Computed values

SiS2F12 (R-3m), (01-18) surface / r²SCAN+rVV10 (remark: perhaps lowered by a distortion) / surface formation energy 0.15 J/m^2
Pr3Th4N7(21-31) slab (R3, No. 146) / r2SCAN / surface formation energy 1.42 J/m^2